Simulation summary

Formula; Symmetry; System; Functional; Remark; Result
Hf2CrRh; P4/mmm; neutral Cr vacancy (V_Cr), calculated in a cell of 32 atoms; PBEsol; -; "near-Fermi-level density of states (DOS, window half-width ≈ 0.4 eV) 0.833 states/eV per atom; spin polarisation near the Fermi level -32.24 %; total magnetization of the cell 6.852 μB; maximum site-projected spin moment 1.741 μB"
La2Ir4CuSi3; P-4m2; neutral Ir vacancy (V_Ir) (site 2 of 3), 30-atom supercell, referenced to the pure elements; r²SCAN; -; E_form 2.62 eV
Ge2Te2S(100) slab; Cmc21; 7.7 Å thin film; r²SCAN; -; near-Fermi-level density of states (DOS, window half-width ≈ 0.2 eV) 0.363 states/eV per atom
Sc6RuGa2(10-10) slab; P-62m; 6.6 Å thin film; HSE06; -; work function Φ 3.43 eV
Al27Cu2Ni16; R3m; far pair; LDA; -; near-Fermi-level density of states (DOS, window half-width ≈ 0.4 eV) 0.257 states/eV per atom
SrAl2Ge2O8; P-3; N-for-O substitution (N_O) (2-fold site), 1 in every 24 substituted; PBEsol; -; "total magnetization of the cell 1 μB; maximum site-projected spin moment 0.608 μB"
Cd2HgO3(010) slab; Imm2; 5.4 Å thin film; HSE06; -; computed lowest direct band-gap energy E_dir 1.374 eV
Ca2CuFeO3S; -; slab model of the (100) surface, ~8 Å thick, outermost Fe replaced by Mn; HSE06; -; total magnetic moment per atom 0.56 μ_B/atom
NaAgZnCdIn2S6; Pm; -; PET-MAD-S 1.6 (machine-learned potential); -; formation energy -0.84 eV per atom
Cs2CuMnI6; I4/mmm; -; PBEsol+DMFT; doubtful: differences from other cells or methods may come from unequal k-meshes, smearings or other settings; "maximum long-time d-shell magnetic moment in the paramagnetic phase 4.549 μB; largest equal-time local magnetic moment of any d shell 4.604 μB"
LaIn3Bi2; C2/c; -; HSE06; -; computed band gap 0.00 eV
Ti5In4Al; P4/mmm; -; LDA+SOC; -; near-Fermi-level density of states (DOS, window half-width ≈ 0.2 eV) 0.917 states/eV per atom
Fe2Pt3Ni3; F222; -; r2SCAN+rVV10; -; "near-Fermi-level density of states (DOS, window half-width ≈ 0.4 eV) 0.628 states/eV per atom; spin polarisation near the Fermi level -57.12 %; maximum site-projected spin moment 3.412 μB"
CdHg2SSeTe; Imm2; -; Stillinger-Weber (force field); -; V/N 28.6 Å³ per atom
VMo2(010) slab; P21/m; 10.9 Å thin film; HSE06; doubtful: it includes the strain energy of another functional's geometry; surface energy per unit area 3.19 J/m^2
Y3Ge2(101) slab; P4/mbm; 5.5 Å thin film; HSE06; doubtful: it includes the strain energy of another functional's geometry; surface energy per unit area 1.43 J/m^2